crystal & symmetry & measured & method & E_form [eV per atom] \\
\hline
GaMg & I41/a, tetragonal & formation enthalpy = -21.07 kJ/mol, or -0.1092 eV/atom (derived from measured fusion and liquid mixing enthalpies, fusion and mixing calorimetry) & DFT-r2SCAN & -0.17 \\
AlB2Mo2 & P4/mbm, tetragonal & - & DFT-PBEsol & -0.51 \\